Task: estimate the LDA result for MnCoCl3I [P1, triclinic] (remark: not the ground state; doubtful: it includes the strain energy of another functional's geometry).
Answer: formation energy -0.7 eV/atom

Task: estimate the PET-MAD-S 1.6+D3(BJ) (machine-learned potential) result for BiSF [Pnma, orthorhombic].
Answer: formation energy -1.5 eV/atom

Q: What does rSCAN give for AgRbSn2O3 [R-3m, rhombohedral] (remark: doubtful: it includes the strain energy of another functional's geometry)?
A: The formation energy is -1.1 eV/atom.

Task: estimate the SCAN result for C6H3F3 [C2/c, monoclinic] (remark: doubtful: it includes the strain energy of another functional's geometry).
Answer: formation energy -0.5 eV/atom